Calculated properties

SCAN gives V_Ge^{0} (next to 1 Ge and 3 Si) in ordered Ge0.75Si0.25 (P63mc) (calculated in a cell of 32 atoms) (remark: doubtful) a M_tot per cell of 0.111 μB and a largest single-site spin moment (m_max) of 0.017 μB. LAK gives N_O (site 4 of 8) in Cd3Ga2SnO8 (Cm) (dopant: N, 6.25%) (remark: doubtful: the cell isn't fully relaxed) a M_tot per cell of 1 μB and a largest single-site spin moment (m_max) of 0.545 μB. r²SCAN+D4 gives P_O (site 3 of 3) in ordered Mg0.75Zn0.25O (P4/mmm) (1-in-16 doping, with +1.6% equibiaxial strain parallel to (001)) a M_tot per cell of 0.926 μB and a largest single-site spin moment (m_max) of 0.200 μB. r2SCAN gives Cu substituting for Mg (4-fold site) in Mg2Hf3O8 (P63mc) (1 in 4) (remark: doubtful) a M_tot per cell of 1 μB and a largest single-site spin moment (m_max) of 0.705 μB. PBE+D3(BJ) gives a neutral Sb vacancy in SbSeBr (Pnma) (24-atom cell) (remark: doubtful) a M_tot per cell of 0.332 μB and a largest single-site spin moment (m_max) of 0.098 μB. LDA gives Hg substituting for Y in Y2O3 (R-3c) (1 in 12) a M_tot per cell of 1 μB and a largest single-site spin moment (m_max) of 0.147 μB. r2SCAN gives S substituting for I in K3ClI2 (P-3m1) (1 in 8) a M_tot per cell of 1 μB. PBE predicts that V_Zn^{0} (site 1 of 2) in MgZn5O6 (P31m) (calculated in a cell of 36 atoms) has a M_tot per cell of 1.995 μB and a largest single-site spin moment (m_max) of 0.252 μB. WC gives N_O in WO3 (Pm-3m) (dopant: N, 16.7%) a M_tot per cell of 0.988 μB and a largest single-site spin moment (m_max) of 0.253 μB. RPBE gives Zr substituting for Sc (site 2 of 2) in ScAlO3 (R3) (1 in 8) a M_tot per cell of 0.999 μB and a largest single-site spin moment (m_max) of 0.283 μB. LDA gives Sn_As (site 3 of 6) in InGa5As6 (Pm) (dopant: Sn, 8.33%) (remark: doubtful) a M_tot per cell of 0.002 μB and a largest single-site spin moment (m_max) of 0.000 μB. AM05 gives V_Zn^{0} in ordered Mg0.5Zn0.5O (P3m1) (calculated in a cell of 36 atoms) a M_tot per cell of 2 μB and a largest single-site spin moment (m_max) of 0.284 μB. PBEsol predicts that Ge_Al in NiAlF5 (C2/m) (1 out of 4) (remark: doubtful: the moment doesn't fit the electron count, so bands are partly filled on this k-mesh) has a M_tot per cell of 0.520 μB and a largest single-site spin moment (m_max) of 1.592 μB. PBEsol gives Si_Al (site 1 of 2) in AlBN2 (P3m1) (biaxially strained by -2% in the ordered crystal's own (0001) plane, 1 out of 8) (remark: doubtful) a M_tot per cell of 0.249 μB and a largest single-site spin moment (m_max) of 0.010 μB. PBE gives Te_I in AgO4I (I-42m) (-1% biaxial strain in the (001) plane (indexed on the ordered cell), 25% Te doping) (remark: doubtful) a M_tot per cell of 0.000 μB and a largest single-site spin moment (m_max) of 0.000 μB. PBE+D3(BJ) gives V_Ga^{0} (next to 4 As) in InGaAsSb (P3m1) (calculated in a cell of 32 atoms) (remark: doubtful) a M_tot per cell of 0.283 μB and a largest single-site spin moment (m_max) of 0.039 μB. PBEsol gives F substituting for O (next to 3 Ca and 3 Sr) in Sr2CaO3 (P-3m1) (under -2.4% of biaxial strain in the (0001) plane ({111} on the underlying cubic axes), 1 in 12) (remark: doubtful) a M_tot per cell of 0.438 μB and a largest single-site spin moment (m_max) of 0.011 μB. r²SCAN+rVV10 gives a neutral Cd vacancy (next to 3 Se and 1 Te) in Cd3SeTe2 (P3m1) (24-atom cell) (remark: doubtful: the moment doesn't fit the electron count, so bands are partly filled on this k-mesh) a M_tot per cell of 0.968 μB and a largest single-site spin moment (m_max) of 0.104 μB. r2SCAN predicts that Ba_Cs (15-fold site) in Cs4PdPtC4 (P-3m1) (dopant: Ba, 25%) (remark: doubtful) has a M_tot per cell of 0.205 μB and a largest single-site spin moment (m_max) of 0.026 μB. PBE+D3(BJ) predicts that V_As^{0} in AlAs (calculated in a cell of 32 atoms) (remark: doubtful) has a M_tot per cell of 0.985 μB. PBE predicts that B substituting for C in AuAlC2N4 (C2/m) (16.7% B) (remark: doubtful) has a M_tot per cell of 0.134 μB and a largest single-site spin moment (m_max) of 0.018 μB. optB86b-vdW predicts that O_N (next to 3 Ge) in ordered Ge1.5Si1.5N4 (P-6) (1 out of 16) (remark: doubtful) has a M_tot per cell of 0.333 μB and a largest single-site spin moment (m_max) of 0.035 μB. PBEsol predicts that V_Y^{0} in YGaN2 (P-4m2) (calculated in a cell of 32 atoms) has a M_tot per cell of 3 μB and a largest single-site spin moment (m_max) of 0.411 μB. r2SCAN gives V_Ga^{0} in GaBP2 (R3m) (calculated in a cell of 28 atoms) (remark: doubtful: the moment doesn't fit the electron count, so bands are partly filled on this k-mesh) a M_tot per cell of 0.786 μB and a largest single-site spin moment (m_max) of 0.078 μB.